Computed values

F* on Si-terminated tetragonal MoSi₂(112) with additional Si preadsorbed at a coverage of 7.3 nm⁻², in-plane cell area 1.24 nm² | optB88-vdW//rev-vdW-DF2 (remark: the same calculation in rev-vdW-DF2 missed its lab check on clean surfaces; the surface itself rearranges; the layer rearranges into a lower form than its reference; the search may have missed a lower arrangement of the layer) | chemisorption or physisorption energy (negative if bound) -5.37 eV | change in adsorbate binding energy from the clean surface (positive = weakened, negative = strengthened) 0.23 eV
clean (110)-oriented RuAl surface, C atom (in C10H9Ru; bonded to H and 2 C, and to Ru of the surface) of reacted RuCp2 (split into C10H9Ru (on Al and Ru) and H (on Ru)), 1.00 nm⁻² coverage | r2SCAN ΔSCF on r2SCAN+rVV10 geometries (remark: its lab check passed, but had no case like this; other products may be lower) | BE(C 1s) relative to the Fermi edge with single-line experimental calibration 283.85 eV
4H-silicon carbide (P6₃mc), B substituting for Si paired with F substituting for C, 4H polytype, charge +2, Cs symmetry, local vibrational mode: the 2nd highest of 2, mostly of atoms other than the defect's B and F, in a phonon gap | r²SCAN (remark: its lab check passed, but had no case like this) | harmonic vibrational wavenumber 683 cm-1 | mode wavenumber in the harmonic approximation (defect B as B-10 rather than B-11) 684 cm-1
oxidative attack of aqueous HO₂⁻ on the Si–H bond of SiHF₂-H, 3 more waters included explicitly, 1 mol dm⁻³ etchant, oxidation proceeds stepwise | ωB97M-V/SMD//B3LYP-D4 (remark: this method missed its lab check) | free energy ΔG of the fourth reaction intermediate referenced to infinitely separated reactants (adduct, 25 °C) -49.5 kJ/mol | G_rel of the product complex (25 °C, reference: infinitely separated reactants) -506.9 kJ/mol
polar orthorhombic (Pca21) ZrO2 with Y on 6.25% of the cation sites and compensating vacancies on 1.56% of the O sites, (001) film at +2% biaxial strain, one quasi-random Zr30Y2O63 cell, uniform polarization reversal with the polar and spacer layers swapping roles | r2SCAN+rVV10 (remark: not checked against measurements; the path passes a structure below both polar states; the band's highest image may be no saddle) | ΔEsw (switching barrier) 14.2 meV per formula unit
gaseous TeHI, name: hydridoiodotellurium | r2SCAN-D4//ωB97X-D3(BJ) (remark: not checked against measurements; probably a little low, as the bonds to iodine come out too short) | vertical electron affinity EA_v 1.02 eV | anion VDE 2.59 eV
Ti adatom on suspended single-layer 1H-MoS₂ with a single Re_Mo substitution, adsorption configuration, supercell of 81 atoms excluding the adatom | r2SCAN+rVV10 | HOMO level, with the atom-side vacuum level as zero -4.74 eV | LUMO energy referenced to vacuum at the atom-bearing face -4.16 eV
the aqueous conversion of [Zn(C2H3O2)2(H2O)4] (octahedral, singlet, ligand bound by 2 carboxyl O) to [Zn(C2H3O2)2(H2O)3] (octahedral, singlet, ligand bound by 3 carboxyl O), balanced by liquid water; ligand, in any protonation state: acetate | PBE0-D3(BJ)/SMD//B3LYP-D4 with no outer waters (remark: not checked against measurements) | standard Gibbs free energy change at 25 °C -5.4 kJ/mol
Chevrel-phase Mo₃Te₄, DFT-r2SCAN optimised crystal structure | r2SCAN + Boltzmann transport with a constant mean free path (remark: not checked against measurements) | transverse orbital magnetoresistance Δρ/ρ at Bλ = 100 T nm (averaged over three axes) 5.8 % | transverse orbital magnetoresistance Δρ/ρ at Bλ = 1000 T nm (averaged over three axes) 130 % | longitudinal orbital MR (three-axis average, field × mean free path = 100 T nm) 3.1 % | longitudinal orbital MR (three-axis average, field × mean free path = 1000 T nm) 48 %
TiSi (Pnma), free-standing 0.65 nm thick (100) film, 8 atomic layers, both faces Ti-terminated and cut 0.86 Å above the next Si layer, 300 K, current along [010] | PBEsol on rescaled r2SCAN geometries (remark: not checked against measurements; very sensitive to the Fermi level) | ballistic conductance per unit width at E − EF = -0.2 eV 4.32 G₀/nm | ballistic conductance per unit width at E − EF = -0.1 eV 1.87 G₀/nm | ballistic conductance per unit width at E − EF = +0.1 eV 3.69 G₀/nm | ballistic conductance per unit width at E − EF = +0.2 eV 5.46 G₀/nm
the gas-phase dissociative electron attachment e⁻ + CF3SH → CF3S + H⁻, parent molecule: trifluoromethanethiol | CCSD(T)//ωB97X-D3(BJ) (remark: not checked against measurements) | thermochemical reaction threshold ΔE(0 K) 3.13 eV
gas-phase reaction CF3CHCHC(CF3)O → CF2CHCHC(CF3)O + F | a collision-limit estimate on ωB97M(2)//PBE0-D3(BJ) with Lindemann falloff (remark: not checked against measurements) | upper-limit log10 k (k in s⁻¹) at 300 °C with 100 Pa of N₂ as bath gas -22.5
amorphous In-Ga-Zn oxide (In:Ga:Zn = 3:1:2), In atom (neighbours O at 2.08, 2.09, 2.12, 2.14, 2.26 and 2.27 Å; nearest metal In at 3.13 Å; 2.58 Å from the defect) at interstitial H (charge +1; as a hydroxyl; nearest metals In at 2.4 Å, In at 2.6 Å, In at 2.8 Å, In at 2.9 Å and In at 3.4 Å) | r2SCAN ΔSCF (remark: not checked against measurements; a learned potential made the glass; without the cell's charged background, about 0.2 eV higher per unit of positive charge) | In 3d XPS binding energy shift vs. the mean over In atoms in the defect-free film -0.36 eV
CuBe2 (Fd-3m), averaged over orientations, single crystal with fully diffuse surfaces | r2SCAN + a Boltzmann size-effect model (remark: not checked against measurements; its bulk resistivity comes from a calculation that missed its lab check) | thin-film resistivity at 295 K and 5 nm thickness 15.8 μΩ-cm | thin-film resistivity at 295 K and 10 nm thickness 10.7 μΩ-cm | thin-film resistivity at 295 K and 20 nm thickness 7.87 μΩ-cm | thin-film resistivity at 295 K and 50 nm thickness 5.94 μΩ-cm
SiH2(NEt2)2 adsorbed on amorphous SiO2 with 4.1 Si-CH3 per nm², adsorbed as the whole molecule, 0.69 per square nanometre | rev-vdW-DF2//r2SCAN+rVV10 (remark: not checked against measurements; one small patch, and a learned potential made the glass) | E_slab+ads − E_slab − E_ads,free -0.65 eV
a-InGaZnO₄ obtained at a quenching rate of 3 K ps⁻¹, O atom (bonded to 1 In, 1 Ga and 2 Zn at 1.82 to 2.31 Å), quenched sample no. 5, free of defects | LAK on r2SCAN geometries (remark: such values missed their lab check; a learned potential made the glass) | C_Q (e²qQ/h) of ¹⁷O 3.21 MHz
w-aluminum nitride, Si substituting for N, charge +2, spin 3/2, about C3v symmetry, nucleus: N with 4 Al at 1.84 to 1.91 Å, 3.17 Å from the atom with the most spin, mean of 6 alike | PBEsol on HSE06 geometries | a_iso(¹⁴N) 2.65 MHz | ¹⁴N dipolar HFCC A_dip (A∥ = A_iso + 2A_dip) 1.26 MHz | e²Qq/h (¹⁴N) 0.21 MHz | ∫(ρ↑ − ρ↓) dV over the atom's Voronoi cell 0.070 electrons
niobium carbide (Fm3̄m), Cu diffusion by exchange with a vacancy, C sublattice, paired with V_C, rich limits at the elemental references or the onset of spontaneous vacancy formation, other compounds not considered | optB86b-vdW on r2SCAN geometries (remark: the same calculation in r2SCAN missed its lab check; diffusion in real samples may be far faster) | Ea for diffusion, equilibrium cv, Nb-rich 2.74 eV | Ea for diffusion, equilibrium cv, C-rich 2.87 eV
β-Si3N4(0001) with 6.0 NH2 and 6.0 NH per nm², after adsorbing 5.3 HCl per nm², 1.50 nm² cell | HSE06//r2SCAN+rVV10 | vacuum-level shift ΔE_vac from the unmodified surface, with the slab-interior potential as reference 1.50 eV
reaction Rh(EtCp)(cod)* → Rh(cyclo[C(CHCH3)CHCHCHCH])(cod)* + H* on Rh(111) precovered with 1.3 (EtCp) per nm², 1.57 nm² cell, cod: 1,5-cyclooctadiene | harmonic transition-state theory on optB88-vdW//rev-vdW-DF2 (remark: the same calculation in rev-vdW-DF2 missed its lab check on clean surfaces' barriers; may be too fast, as any rise to the separated fragments isn't counted) | log10(kf/s⁻¹) at 200 °C 8.0 | log10(kf/s⁻¹) at 300 °C 8.9 | log10(kf/s⁻¹) at 400 °C 9.5
gas-phase reaction WF₆ + HI → WF₅I + HF | transition-state theory with Eckart tunneling on PW6B95-D3(BJ)//ωB97X-D3(BJ) (remark: the same calculation in ωB97M-V missed its lab check on rates; part of the path wasn't followed, so the barrier may be higher) | decadic logarithm of the reaction rate constant in cm³ per molecule per second at 100 °C in the high-pressure limit -29.6 | decadic logarithm of the reaction rate constant in cm³ per molecule per second at 200 °C in the high-pressure limit -26.0 | decadic logarithm of the reaction rate constant in cm³ per molecule per second at 300 °C in the high-pressure limit -23.6 | decadic logarithm of the reaction rate constant in cm³ per molecule per second at 400 °C in the high-pressure limit -22.0
Al₃Ni₅ (Cmmm), Al vacancy, a < b setting | RPBE + transition-state theory with r2SCAN vibrations (remark: the same calculation in r2SCAN missed its lab check on diffusion in compounds) | log10(D_defect,c / cm² s⁻¹) at 300 °C -12.4
elementary step CH₃NCH₂* + O* → CH₃NCH* + OH* on Ru(0001) | rev-vdW-DF2 | carbon-hydrogen distance in the activated complex (bond being broken) 1.49 Å | H-O separation at the saddle point for the nascent bond 1.30 Å | absolute value of the transition-state imaginary frequency, frozen slab 1542 cm-1 | total net Bader charge of the adsorbed species in the TS geometry -1.10 e | ZPE correction to the forward barrier -0.15 eV
solid In(tBu)3, molecular crystal, space group P21/c, 4 formula units per primitive cell | r2SCAN+rVV10//rev-vdW-DF2 (remark: the same calculation in rev-vdW-DF2 missed its lab check on differences between like compounds) | electronic sublimation energy (no vibrational corrections) 100.5 kJ/mol | sublimation enthalpy at 298 K, estimated as the static lattice energy magnitude minus 2RT 95.5 kJ/mol
180° domain wall on the (314̄0) plane in wurtzite MgS, IDB* domain wall, kink-to-kink distance 3½ cells, elementary step carried by the kinks already present | r2SCAN+rVV10 | mean Mg bond length inside a domain 2.445 Å | mean bond distance around Mg atoms at the domain wall 2.443 Å | mean bond length about Mg atoms at the energy maximum along the wall-migration path 2.440 Å
interstitial hydrogen in amorphous indium zinc oxide (In:Zn = 1:1), mean over 7 sites with 3 In around the hydroxyl's O, Fermi level at the conduction band minimum, against ½H2 | HSE (remark: a learned potential made the glass; not checked against measurements) | energy of formation for charge state +1 -1.04 eV
a-HfO₂ with an OH site density of 6.7 sites/nm², reaction C4H4N* + H2O → pyrrole + OH* at a full inhibitor layer of pyrrole (bound by pyrrole + OH* → C4H4N* + H2O; 3.3 per nm²), 1.19 nm² supercell, gas pressure 10 Pa | transition-state theory on ωB97M-V//r2SCAN+rVV10 (remark: r2SCAN+rVV10 missed its lab check on layers' densities and losses; a higher saddle may lie on the way; one patch of a glass that a learned potential made; the loss may only thin the layer) | log₁₀ of the net reaction rate per surface site (s⁻¹) at 150 °C, side reactions ignored 2.9 | log₁₀ of the net reaction rate per surface site (s⁻¹) at 250 °C, side reactions ignored 2.8 | log₁₀ of the net reaction rate per surface site (s⁻¹) at 350 °C, side reactions ignored 2.4 | log₁₀ of the net reaction rate per surface site (s⁻¹) at 450 °C, side reactions ignored 2.1
IrSi (Pnma), free-standing 0.58 nm diameter [010] nanowire, 6 atoms per repeat, as Ir3Si3, 300 K, current along the wire | PBEsol on rescaled r2SCAN geometries (remark: not checked against measurements; its moments gain little, and may vanish with more k-points) | ballistic electrical conductance for a chemical potential shift of -0.2 eV 2.11 G₀ | ballistic electrical conductance for a chemical potential shift of -0.1 eV 2.14 G₀ | ballistic electrical conductance for a chemical potential shift of +0.1 eV 2.17 G₀ | ballistic electrical conductance for a chemical potential shift of +0.2 eV 2.80 G₀
Cu (fcc) sigma-9 (221)[11̄0] symmetric tilt boundary containing B, 1 solute atom per 0.77 nm² | r²SCAN (remark: only its sign was checked against measurements) | Rice-Wang change in work of separation per solute atom, solute left in its as-cleaved position (negative if embrittling) 0.70 eV | Δ(2γ_int), solute left at its as-cleaved site 0.15 J m⁻²
Ti adatom on a free-standing 1T-TiS₂ monolayer with a nearest-neighbour S divacancy across the layer, one vacancy in the top and one in the bottom face, at the site with the largest binding energy | r2SCAN+rVV10 | out-of-plane distance from the centre plane of the sheet 0.54 Å | Bader charge of Ti 1.67 e | Hirshfeld moment on Ti 0.04 μ_B | total magnetic moment 0 μ_B | nearest-neighbor Ti–S distance 2.31 Å | shortest Ti–Ti interatomic distance 2.69 Å
the gas-phase dissociative electron attachment e⁻ + SnF(dmamp) → SnF⁻ + dmamp, dmamp: 1-dimethylamino-2-methyl-2-propoxo | PBE0-D3(BJ)//ωB97X-D3(BJ) (remark: not checked against measurements) | thermochemical reaction threshold ΔE(0 K) 2.93 eV
rutile-structured TiO₂, (111) film, +1% epitaxial strain, C2/c structure | r2SCAN+rVV10 (remark: not checked against measurements; its symmetry isn't settled) | calculated band gap 2.22 eV